Calculations on TaNb2N3 (R32) (-3% biaxial strain in the (0001) plane) with DFT (PBEsol) (remark: without LO-TO splitting) yield a top optical phonon of 620 cm-1. Calculations on alpha-OSn ((001) biaxial strain, ε$_{∥}$ = -2.25%, ε$_{⊥}$ = 0) with PBE+D3(BJ) (remark: without LO-TO splitting) yield a top optical phonon of 490 cm-1. With PET-OMat-S (machine-learned potential), we obtain for IrPtNiAl3 (P4mm) (remark: without LO-TO splitting) a top optical phonon of 378 cm-1. Calculations on ordered Cd$_{0.5}$Zn$_{0.5}$S (P3m1, no. 156) with DFT (PBE) (remark: without LO-TO splitting) yield a top optical phonon of 307 cm-1.